Calculated properties

DFT-r2SCAN predicts that monoclinic HfMoZr₄N₆ (Pm, monoclinic) (-1.2% strain applied along the [001] axis) has a volume per atom of 11.6 Å³ per atom.